* NaFeAs in P4/nmm, no. 129, (1 0 0) face, 7.7 Å film: DFT (PBEsol) (remark: doubtful) surface energy γ 1.18 J/m²
* LuNi$_{2}$B$_{2}$C in I4/mmm, no. 139, (1 0 0) face, 5.1 Å film: DFT (PBEsol) surface energy γ 2.57 J/m²
* TiPdSi$_{2}$ in Pmn2$_{1}$, no. 31, (1 0 0) face, 5.9 Å film: DFT (PBE) surface energy γ 1.17 J/m²
* Hg$_{2}$Zn$_{2}$S$_{3}$Se in P3m1, no. 156, (11-20) face, 8.2 Å film: PET-MAD-S 1.6 (machine-learned potential) surface energy γ 0.27 J/m²
* BCT-ZnO, (1 0 0) face, 8.3 Å film: DFT (PBEsol) surface energy γ 0.67 J/m²
* wurtzite AlP in P63mc, (10-10) surface, 6.7 Å film: DFT (PBEsol) surface energy γ 0.85 J/m²
* RuNi3N in C2/m, (010) surface, 11.8 Å film: DFT (PBE) surface energy γ 2.24 J/m²
* GaAl$_{2}$P$_{3}$ in P3m1, no. 156, (11-20) face, 5.8 Å film: PET-OMAD-S+D3(BJ) (machine-learned potential) surface energy γ 1.30 J/m²
* Sc$_{3}$AlN$_{4}$ in R-3m, no. 166, (11-20) face, 6.2 Å film: rev-vdW-DF2 (remark: doubtful: it includes the strain energy of another functional's geometry) surface energy γ 2.72 J/m²
* AuCuSb2 in P-3m1, (10-10) surface, 3.8 Å film: DFT (PBEsol) (remark: doubtful: it includes the strain energy of another functional's geometry) surface energy γ 0.43 J/m²
* SnPb$_{2}$SiCGe$_{3}$ in Amm2, no. 38, (0 1 0) face, 8.3 Å film: DFT (PBEsol) surface energy γ 0.76 J/m²
* TiAu$_{2}$ in I4/mmm, no. 139, (0 0 1) face, 4.2 Å film: AM05 (remark: doubtful: it includes the strain energy of another functional's geometry) surface energy γ 1.84 J/m²
* LiBC in P6$_{3}$/mmc, no. 194, (11-20) face, 5.5 Å film: r2SCAN meta-GGA (remark: doubtful: it includes the strain energy of another functional's geometry) surface energy γ 2.79 J/m²
* Ge2SiN4 in P21/m, (010) surface, 6.1 Å film: DFT-LDA (remark: doubtful: it includes the strain energy of another functional's geometry) surface energy γ 2.46 J/m²
* TiMoN in I4$_{1}$md, no. 109, (1 1 0) face, 4.4 Å film: PET-OMat-S (machine-learned potential) surface energy γ 2.44 J/m²
* Y$_{2}$CH$_{2}$ in P-3m1, no. 164, (11-20) face, 7.3 Å film: r2SCAN meta-GGA (remark: doubtful: it includes the strain energy of another functional's geometry) surface energy γ 1.57 J/m²